First-principles data

Crystal & System & Method & Remark & Result \\
\hline
initially bare Rh(111), after adsorbing 4.0 I per nm² & removal of one surface atom as Rh(g), 0.75 nm² cell & RPBE//r²SCAN+rVV10 & not checked against measurements; an upper bound; r2SCAN+rVV10's magnetism here may be an artefact & removal energy of the most easily removed site found, with surface species providing any ligands 5.94 eV \\
Pmc21 MgZnO2 doped with 2.6×10^21 cm^-3 Nb on Mg sites (12.5% substitution) & non-SOC calculation, ordered alloy host at its undoped r2SCAN lattice constants, periodic neutral impurity array & HSE06 on r²SCAN geometries & not checked against measurements & zone-folding-corrected Fermi velocity ratio vF(doped)/vF(undoped band) 1.02; spectral weight retained by the unfolded band at EF 96 %; Nb-derived fraction of the band at the Fermi level EF 2.6 %; Fermi-surface band character from the original atom on the dopant site, before substitution 1.1 % \\